DFT results

(100) ZrTiSn2 surface [Pmn2_1, No. 31], film thickness 8.5 Å / DFT-r2SCAN (remark: doubtful: it includes the strain energy of another functional's geometry) / surface energy 1.14 J/m²
Ga4AlAs4Sb [Cm] / PET-OMAD-S (machine-learned potential) / volume 23.8 Å³ per atom
SnSi2GeO8 [P-1, No. 2] / DFT (LDA) (remark: doubtful: it includes the strain energy of another functional's geometry) / formation energy -2.48 eV per atom
(001) FeSi-type RuSi surface, film thickness 11.7 Å / DFT-PBE (remark: doubtful: it includes the strain energy of another functional's geometry) / surface energy 2.05 J/m²